rutile SnO2, scandium on the tin site, charge 0, spin 1/2, about Cs symmetry, nucleus: Sn with 6 O at 2.05 to 2.07 Å, 4.84 Å from the atom with the most spin, mean of 2 alike; HSE06 (remark: the isotropic part lacks core polarization); isotropic component of the tin-119 hyperfine tensor: 18.4 MHz; A_dip(¹¹⁹Sn) (A∥ = A_iso + 2A_dip): -0.98 MHz